Computed values

Within HISS, a Si dangling bond (backed by two C and one N) with an added Br near the nitrided SiO2/4H-SiC(11-20) interface (distance 0.7 Å from interface 2 into 4H-SiC) (remark: one site in one model; the site was built around H, so may be tight; a lower structure may be missing; not checked against measurements) is found to have a binding energy of Br relative to a free Br atom (positive if bound), charge state 0 before and after binding of 2.86 eV, a Br binding energy Eb (vs. free atom, positive = bound, EF at the 4H-SiC VBM) of 1.20 eV, a Br binding energy Eb (free-atom reference, positive if bound, EF at 4H-SiC midgap) of 2.86 eV and an E_bind(Br) (isolated-atom reference, exothermic positive, EF = E_CBM of 4H-SiC) of 2.41 eV.
Within HISS, a Si dangling bond (Si_3≡Si•) with added Br near the HfO2/Si(001) interface (0.6 Å deep in Si, interface 1, top HfO2/Si(001) interface) (remark: one site in one model; a nearby site is lower; a lower state of another sort isn't counted; the site was built around H, so may be tight; a lower structure may be missing; not checked against measurements) is found to have a binding energy referenced to a single Br atom in vacuum (p-type limit with EF at the Si VBM, positive for exothermic binding) of 2.06 eV.
a near-interface Si dangling bond (three N neighbours) with an extra Br, SiO2 on Si3N4 (d_int = 6.8 Å (in a-Si3N4, from interface #1)) was studied in HSE06 (remark: one site in one model; the site was built around H, so may be tight; a lower structure may be missing; the passivant doesn't stay bonded at the defect; the defect moves or rebonds away from this site; a nearby site is lower; a lower state of another sort isn't counted; its rebonding leaves an atom further out short of a bond; not checked against measurements), where its E_bind of Br (isolated-atom reference, positive = stable against loss of the atom), EF at the amorphous Si3N4 VBM equals 0.59 eV.